First-principles data

crystal, symmetry, case, method, remark, energy of the pair relative to the two isolated defects [eV]
MnRu₇Si₄, Cm, intermediate pair configuration, r²SCAN, doubtful: it includes the strain energy of another functional's geometry, -0.137
Ta₄Nb₂Si₂C₇P, Cm, intermediate pair configuration, r²SCAN+SOC, doubtful: it includes the strain energy of another functional's geometry, -2.009
Ba₉LaAu₄Bi₂, C2/m, distant dopant pair, PBEsol, doubtful, -0.063
Bi6S11I, P1, middle pair, HSE06+D3(BJ), doubtful: it includes the strain energy of another functional's geometry, -1.085
In₃Ga₉Al₁₂Ge₂As₂₂, P1, near configuration, PBEsol, doubtful: the reference from which the result counts may be unsound, -0.348
Zn₁₁CdS₂Se₁₀, P1, intermediate pair configuration, HISS, doubtful: it includes the strain energy of another functional's geometry, -0.106
In₆Al₅GeP₁₀Sb₂, Cm, distant dopant pair, PBEsol, doubtful: the reference from which the result counts may be unsound, 0.196
BaSr₅TiO₈, Immm, distant dopant pair, CAM-B3LYP, doubtful: it includes the strain energy of another functional's geometry, -0.059
Y2Sc2CdIn11, Cm, close pair, PBEsol, doubtful: the reference from which the result counts may be unsound, -0.093
Y₆Sc₆ON₁₁, P1̄, near configuration, HSE06, doubtful: it includes the strain energy of another functional's geometry, 0.309
PdPt₉Al₆, Cm, near configuration, HSE06, doubtful: it includes the strain energy of another functional's geometry, 0.005
AlPd₁₁Sn₄, P4/mmm, intermediate pair configuration, r²SCAN, doubtful, 1.032